Calculated properties

At the r²SCAN level, a symmetric Σ5 [001] tilt grain boundary on the (210) plane of CsCl-type RuAl containing Mn in place of Ru (GB solute coverage = 0.84 atoms nm⁻²) shows a minimum Mn–Al separation of 2.48 Å, a minimum Mn–Ru separation of 2.53 Å, a change in grain boundary normal expansion with respect to the clean boundary of -0.01 Å and a magnetic moment of the Mn impurity of 3.50 μ_B.